formula	symmetry	system	functional	remark	result
Ba2Nb2O7	C2/m	(110) face, 6.2 Å film	DFT-HSE06	-	computed smallest direct gap 5.373 eV
lanthanum yttrium oxide	R-3	-	DFT-HSE06	-	cell volume per atom 15.9 A^3/atom
PdAu7	Fm-3m	neutral Pd self-interstitial, 32-atom cell, Pd-rich	TM	doubtful: it includes the strain energy of another functional's geometry	formation enthalpy 3.84 eV
Zr3Ti2S10	P-1	P replacing S (site 3 of 5), 1 in 20	DFT-r2SCAN	doubtful: it includes the strain energy of another functional's geometry	substitution energy 2.84 eV